Sr2Ca2SiGe (space group Imma) (+1.5% biaxial strain in the (001) plane) was studied in GLLB-SC, where its effective mass of electrons equals 0.37 mₑ.
Within r²SCAN+D3(BJ), C5H3I2N (space group Fmm2, orthorhombic) (at 1 GPa) is found to have an effective mass of electrons of 0.80 mₑ.
Within GGA-PBEsol, ordered LiIn0.5Al0.5S0.5Se1.5 (space group P1, triclinic) is found to have an effective mass of electrons of 0.27 mₑ.
Within mTASK, WCl6 (space group R-3) (+2.25% shear strain between [1-100] and [11-20]) (remark: doubtful) is found to have an effective mass of electrons of 1.85 mₑ.